We ran r2SCAN on BaO6STe (P21, no. 4) and found that its density is 4.74 g/cm³, its energy above competing phases is 41 meV/atom and its cohesive energy is 4.65 eV/atom.